{"compound": "La₂Al₁₇", "space_group": "R3̄m", "method": "r2SCAN meta-GGA", "absorption of a small sphere in water (400 to 700 nm) [μm²/μm³]": 6.5, "absorption of a small sphere in water (700 to 1350 nm) [μm²/μm³]": 1.7}
{"compound": "PaHSeBr", "space_group": "R3m", "method": "r2SCAN+rVV10", "absorption of a small sphere in water (400 to 700 nm) [μm²/μm³]": 1.8, "absorption of a small sphere in water (700 to 1350 nm) [μm²/μm³]": 2.2}